When the complex formed by a carbon-on-silicon antisite and fluorine substituting for carbon in 4H-CSi (P6₃mc) (4H polytype, charge +3, Cs symmetry, atom: the defect's F, with 3 Si as neighbours) is calculated with r²SCAN, the on-site force constant along the stiffest axis (all other atoms fixed) is 6.60 eV/Å², the middle eigenvalue of the on-site force-constant matrix with all other atoms held fixed is 4.12 eV/Å² and the on-site force constant along the softest direction (all other atoms fixed) is 3.73 eV/Å².
We ran r²SCAN on the complex formed by carbon substituting for oxygen and nitrogen substituting for oxygen in baddeleyite-type HfO₂ (charge +1, at a 3-fold site of O, C1 symmetry, atom: the defect's C, with 1 N and 3 Hf as neighbours) and found that its on-site force constant along the stiffest axis (all other atoms fixed) is 56.6 eV/Å², its middle eigenvalue of the on-site force-constant matrix with all other atoms held fixed is 10.2 eV/Å² and its on-site force constant along the softest direction (all other atoms fixed) is 8.74 eV/Å².
We ran r²SCAN on carbon substituting for nitrogen in β-N₄Si₃ (P6₃/m) (charge 0, C3h symmetry, atom: the defect's C, with 3 Si as neighbours) and found that its on-site force constant along the stiffest axis (all other atoms fixed) is 36.2 eV/Å², its middle eigenvalue of the on-site force-constant matrix with all other atoms held fixed is 36.2 eV/Å² and its on-site force constant along the softest direction (all other atoms fixed) is 8.34 eV/Å².
When interstitial oxygen in alpha-Al₂O₃ (charge 0, C2 symmetry, atom: the defect's O, with 1 O and 3 Al as neighbours) is calculated with r²SCAN, the on-site force constant along the stiffest axis (all other atoms fixed) is 33.2 eV/Å², the middle eigenvalue of the on-site force-constant matrix with all other atoms held fixed is 16.5 eV/Å² and the on-site force constant along the softest direction (all other atoms fixed) is 10.8 eV/Å².
When the complex formed by a substitutional boron impurity and a substitutional bismuth impurity in diamond cubic Si (charge 0, C3v symmetry, atom: the defect's B, with 3 Si and 1 Bi as neighbours) is calculated with r²SCAN, the on-site force constant along the stiffest axis (all other atoms fixed) is 14.3 eV/Å², the middle eigenvalue of the on-site force-constant matrix with all other atoms held fixed is 14.3 eV/Å² and the on-site force constant along the softest direction (all other atoms fixed) is 8.91 eV/Å².
We ran r²SCAN on the complex formed by fluorine substituting for oxygen and a silicon monovacancy in alpha-quartz O₂Si (charge -1, C1 symmetry, atom: the defect's O, with 1 O and 1 Si as neighbours) and found that its on-site force constant along the stiffest axis (all other atoms fixed) is 33.1 eV/Å², its middle eigenvalue of the on-site force-constant matrix with all other atoms held fixed is 19.3 eV/Å² and its on-site force constant along the softest direction (all other atoms fixed) is 4.33 eV/Å².
When the complex formed by boron substituting for gallium and magnesium substituting for gallium in wurtzite GaN (charge -1, C1 symmetry, atom: the defect's B, with 4 N as neighbours) is calculated with r²SCAN, the on-site force constant along the stiffest axis (all other atoms fixed) is 19.0 eV/Å², the middle eigenvalue of the on-site force-constant matrix with all other atoms held fixed is 14.4 eV/Å² and the on-site force constant along the softest direction (all other atoms fixed) is 13.7 eV/Å².